[transition-state theory on HSE06-D3(BJ)//r2SCAN+rVV10] a-HfO2 slab with 6.7 surface OH per nm², dimethylbis(methylcyclopentadienyl)hafnium adsorbed on a full inhibitor layer of acetylacetone (enol) (bound by Hacac + OH* → C5H7O2* + H2O; 3.3 per nm²), 1.19 nm² periodic slab, gas held at 10 Pa (remark: not checked against measurements; one patch of a glass that a learned potential made; with estimated vibrations): log10 of the equilibrium fractional coverage by the intact molecule, ignoring reactions (250 °C) = -7.9
[rev-vdW-DF2//r2SCAN+rVV10] amorphous SiO2 with 4.1 OH per nm², RuO4 adsorbed on a full inhibitor layer of (dimethylamino)dimethyl(octyl)silane (bound by SiMe2(nOct)(NMe2) + H* → SiC10H23* + C2H7N; 2.8 per nm²), less one molecule per cell,, 1.45 nm² cell (remark: not checked against measurements; a better pose may have been missed; one patch of a glass that a learned potential made; the reference layer relaxed to a lower form; the slab has a lower form): molecular adsorption energy (negative if bound) = -0.38 eV
[transition-state theory on rev-vdW-DF2//r2SCAN+rVV10] W(110) (clean surface), WF6 adsorbed on a full inhibitor layer of aniline (bound by aniline → C6H6N* + ½ H2; 2.7 per nm²), less one molecule per cell,, surface cell area 1.48 nm² (remark: not checked against measurements; with estimated vibrations): Arrhenius activation energy of molecular desorption (400 °C) = 2.80 eV, log10 of the rate constant of molecular desorption in s⁻¹ (250 °C) = -9.3, log10 of the rate constant of molecular desorption in s⁻¹ (400 °C) = -3.3, log10 of the rate constant of molecular desorption in s⁻¹ (550 °C) = 0.5
[rev-vdW-DF2//r2SCAN+rVV10] amorphous Si3N4, surface groups: 4.3 NH2/nm² + 4.3 NH/nm², reaction Ru(tmm)(CO)3 → Ru(tmm)(CO)2* + CO (Ru(tmm)(CO)3 = tricarbonyl(trimethylenemethane)ruthenium) at a full inhibitor layer of 1,2-ethanedithiol (bound by ethanedithiol + NH2* → C2H5S2* + NH3; 3.4 per nm²), less one molecule per cell,, surface cell area 1.16 nm² (remark: not checked against measurements; an unconfirmed saddle; its edge-sharing tetrahedra may be unusually reactive; one patch of a glass that a learned potential made; the reference layer relaxed to a lower form; the slab has a lower form): transition-state energy (relative to the separated reactants) = 1.45 eV, shift of the transition-state energy by the inhibitor (inhibited less uninhibited surface, each at its best site) = 0.46 eV
[transition-state theory on r2SCAN+rVV10] Ru(0001) (clean surface), reaction [C2H3O2]* + Ru(PhEt)(Et-chd) → [C2H3O2]Ru(PhEt)* + Et-chd (Ru(PhEt)(Et-chd) = (1-ethyl-1,4-cyclohexadiene)(ethylbenzene)ruthenium) at a full inhibitor layer of acetic acid (bound by AcOH → C2H3O2* + ½ H2; 7.6 per nm²), less one molecule per cell,, 1.57 nm² periodic slab, gas held at 10 Pa (remark: not checked against measurements; from a constrained structure, not a true saddle; with estimated vibrations): log10 of the net rate per site in s⁻¹, ignoring competing reactions (150 °C) = -20.7, log10 of the net rate per site in s⁻¹, ignoring competing reactions (250 °C) = -16.8, log10 of the net rate per site in s⁻¹, ignoring competing reactions (350 °C) = -14.1
[optB88-vdW//r2SCAN+rVV10] amorphous MoO3 slab with a surface OH density of 4.1 per nm², modeling the native oxide on molybdenum, H2 adsorbed on a full inhibitor layer of aniline (bound by aniline + OH* → C6H6N* + H2O; 2.7 per nm²), surface cell area 1.46 nm² (remark: r2SCAN+rVV10 missed its lab check on layers' densities and losses; one patch of a glass that a learned potential made): molecular adsorption energy (negative if bound) = -0.09 eV
[optB88-vdW//r2SCAN+rVV10] Cu(111) (clean surface), reaction HfCl4 → HfCl3* + Cl* at a full inhibitor layer of isopropanol (bound by iPrOH → C3H7O* + ½ H2; 3.4 per nm²), surface cell area 1.48 nm² (remark: not checked against measurements; includes a rearrangement of the surface; the inhibitors move aside, over an unknown barrier; the top may be a constrained point on the way into the layer): transition-state energy (relative to the separated reactants) = -0.17 eV, shift of the transition-state energy by the inhibitor (inhibited less uninhibited surface, each at its best site) = 0.54 eV
[transition-state theory on optB88-vdW//r2SCAN+rVV10] W native oxide, modeled as a-WO3 with 4.1 OH/nm², reaction [C4H9O3P]H* + MoO2Cl2 → [C4H9O3P]MoO2Cl* + HCl at a full inhibitor layer of butylphosphonic acid (bound by BuPO3H2 + OH* → PC4H10O3* + H2O; 1.4 per nm²), 1.46 nm² periodic slab, gas held at 10 Pa (remark: not checked against measurements; one patch of a glass that a learned potential made; with estimated vibrations): log10 of the rate constant of the reaction from the adsorbed state in s⁻¹ (400 °C) = 9.3
[transition-state theory on optB88-vdW//r2SCAN+rVV10] Pt(111) (clean surface), MoO2Cl2 adsorbed on a full inhibitor layer of acetic acid (bound by AcOH → C2H3O2* + ½ H2; 7.2 per nm²), surface cell area 1.67 nm² (remark: not checked against measurements; with estimated vibrations): Arrhenius activation energy of molecular desorption (400 °C) = 0.49 eV, log10 of the rate constant of molecular desorption in s⁻¹ (250 °C) = 11.7, log10 of the rate constant of molecular desorption in s⁻¹ (400 °C) = 12.7
[optB88-vdW//r2SCAN+rVV10] 2×1-reconstructed Ge(100) with both atoms of each dimer terminated by one H apiece, reaction Ge-H* + MoO2Cl2 → Ge-(MoO2Cl2·H)*, surface cell area 1.28 nm² (remark: not checked against measurements): reaction energy (from the separated reactants to the adsorbed products) = -0.28 eV
[transition-state theory on optB88-vdW//r2SCAN+rVV10] TiN(111), with a full layer of O in the places of the next N, and H on one O in three, reaction C5H13O3Si* + H2 → C5H14O3Si + H* at a full inhibitor layer of trimethoxy(propyl)silane (bound by Si(nPr)(OMe)3 + H* → SiC5H13O2* + CH4O; 1.8 per nm²), 1.62 nm² cell, gas at 10 Pa (remark: r2SCAN+rVV10 missed its lab check on layers' densities and losses): log10 of the net rate per site in s⁻¹, ignoring competing reactions (150 °C) = -27.3, log10 of the net rate per site in s⁻¹, ignoring competing reactions (250 °C) = -21.6, log10 of the net rate per site in s⁻¹, ignoring competing reactions (350 °C) = -17.7, log10 of the net rate per site in s⁻¹, ignoring competing reactions (450 °C) = -14.9
[transition-state theory on optB88-vdW//r2SCAN+rVV10] clean TiC(100), reaction Ru(EtCp)2 → C14H17Ru* + H* (by C-H scission; Ru(EtCp)2 = bis(ethylcyclopentadienyl)ruthenium) at a full inhibitor layer of butanethiol (bound by BuSH → C4H9S* + H*; 2.5 per nm²), less one molecule per cell,, 1.21 nm² periodic slab, gas held at 10 Pa (remark: not checked against measurements; an unconfirmed saddle; with estimated vibrations): Arrhenius activation energy of the reaction from the adsorbed state (250 °C) = 2.06 eV, log10 of the rate constant of the reaction from the adsorbed state in s⁻¹ (250 °C) = -6.7, log10 of the reverse rate constant in s⁻¹ (250 °C) = 3.5, log10 of the forward rate per site in s⁻¹, ignoring the reverse reaction (250 °C) = -8.4